Simulation summary

When the protolytic elimination of CH4 from Si(CH3)4 + CH3SH to form Si(CH3)3(SCH3) in the gas phase is calculated with ωB97M-V//ωB97X-D3(BJ), the ΔH_rxn at 298 K is -63.3 kJ/mol, the reaction Gibbs free energy (T = 100 °C, p = 1 bar) is -61.5 kJ/mol, the reaction Gibbs free energy (T = 200 °C, p = 1 bar) is -60.3 kJ/mol, the reaction Gibbs free energy (T = 300 °C, p = 1 bar) is -59.0 kJ/mol and the reaction Gibbs free energy (T = 400 °C, p = 1 bar) is -57.6 kJ/mol.
We ran HSE06 on r2SCAN geometries on an In atom (bonded to 6 O; 3.95 Å from the defect) at an O vacancy with one H 2.5 Å away (charge -1; as H on metal; the missing O was bonded to 3 In; the metals nearest to the vacant site are In at 1.7 Å, In at 2.0 Å, In at 2.5 Å, In at 3.3 Å and In at 4.0 Å) in In2O3 (amorphous) (remark: such values missed their lab check, which had only other elements; a learned potential made the glass; it may ionize in a larger cell; metals trap two of the electrons, and in HSE06 such forms are almost never as stable as charge +1) and found that its quadrupole coupling constant C_Q of ¹¹⁵In is -188 MHz.
We ran PBEsol on rescaled r2SCAN geometries on C migration by the interstitial mechanism in TiB2 (P6/mmm) (remark: not checked against measurements; one hop wasn't confirmed by a DFT saddle, so a barrier may be higher; reaching this path from the most stable site may cost more) and found that its 3D migration energy barrier Em without zero-point correction is 0.85 eV and its ZPE-corrected 3D migration barrier (ZPE from r2SCAN) is 0.84 eV.
When the F-43m phase of InAs with Pb-for-In substitution at 6.25% of the In positions (doping level 1.1×10²¹ cm⁻³) (periodic array of neutral dopants, at the undoped r2SCAN+rVV10 lattice, no spin-orbit coupling) is calculated with r²SCAN (remark: not checked against measurements), the calculated bandgap of the undoped material is 0.128 eV.
We ran TASK on r2SCAN geometries on Cd-doped Si (Fd-3m, 7.7×10²⁰ cm⁻³, 1.56 at.% substitutional Cd) (periodic array of neutral dopants, at the undoped r2SCAN lattice, no spin-orbit coupling) (remark: not checked against measurements; its carriers are neither clearly free nor bound) and found that its doping-induced conduction band edge shift (aligned at the host cores) is 0.079 eV, its fraction of spectral weight preserved at the conduction band edge is 96 %, its Cd-projected weight of the conduction-band edge is 1.4 % and its CBM exchange splitting ΔEex (minority − majority) is 0.018 eV.
When the reaction Pb(OCH3)2* → Pb vacancy + Pb(OCH3)2(g) at a top Pb atom (originally bonded to 7 F) on β-PbF2(111) (1.35 nm² cell) is calculated with ωB97M-V//r2SCAN+rVV10 (remark: not checked against measurements; may include a rearrangement of the surface; the vacancy's form may be peculiar to r2SCAN+rVV10), the etch product desorption energy is 2.71 eV.
When the aqueous cleavage of the Si-O bond of Si(OH)2-O in the ring Si(OH)2O(SiH2O) (a cluster model of strained SiO2) by HF with HCl (3 further explicit waters, etchant at 1 mol/L, its parts already together, associative path) is calculated with ωB97M-V/SMD//B3LYP-D4 (remark: this method missed its lab check; no saddle was found, so a constrained structure stands in for it; in ωB97M-V/SMD it lies below a neighboring minimum, so is no barrier from that side), the Gibbs free energy of TS2 (Si–O bond cleavage with H transfer) relative to the separated reactants at 25 °C is -24.7 kJ/mol.
When the gas-phase oxidative addition Rh(acac)(CO) + HF → RhH(acac)F(CO) (acac: acetylacetonate) is calculated with r2SCAN-D4//ωB97X-D3(BJ) (remark: the same calculation in ωB97M-V missed its lab check on transition metals' reaction enthalpies; a species has a lower, rearranged form), the ΔH_rxn at 298 K is -77.8 kJ/mol.
When a gain peak (mostly the antisymmetric C-H stretch of CH3 bonded to Si) in the infrared difference spectrum (after less before, reacting groups only, field normal to the surface, 20 cm-1 line width) of the step O-H* + SiMe3(NMe2) → O-SiMe3* + HNMe2 on α-cristobalite SiO2(101) with OSi(CH3)3 and OH surface densities of 2.4 and 2.4 nm⁻², respectively (1.6 nm² cell) is calculated with r2SCAN+rVV10 (remark: not checked against measurements; one of several forms of this termination; the product may have lower forms), the gain in integrated IR intensity per cell, taken as that of one line of matching height is 4.8 km/mol.
When a Ga dangling bond (backed by three N) near the interface of SiO2 on the polar faces of GaN (0.7 Å into the GaN from interface 1, the Ga face, (0001), of GaN against SiO2, total charge 0, reaction: Ga-H → bare Ga + H on a nearby anion) is calculated with HSE (remark: one path at one site in one model; not checked against measurements), the reaction energy ΔEr (EFS − EIS) is 1.89 eV.
When a Ga atom (bonded to 6 O; 3.90 Å from the defect) at an O vacancy with one H 2.6 Å away (charge -1; as H on metal; the missing O was bonded to 1 In, 1 Ga and 1 Zn; the metals nearest to the vacant site are In at 1.5 Å, Ga at 1.6 Å, Ga at 2.6 Å, Ga at 3.5 Å and Ga at 3.6 Å) in InGaZnO4 (amorphous) is calculated with r²SCAN (remark: such values missed their lab check; a learned potential made the glass; the structure isn't a minimum in HSE06; metals trap two of the electrons, and in HSE06 such forms are almost never as stable as charge +1), the C_Q(⁷¹Ga) is 11.7 MHz and the EFG asymmetry parameter η is 0.58.
We ran r²SCAN on BAs (F-43m) with Be on 3.12% of the B sites (1.1×10²¹ cm⁻³) (periodic array of neutral dopants, at the undoped r2SCAN lattice, no spin-orbit coupling) (remark: not checked against measurements) and found that its number of free holes per dopant atom is 1.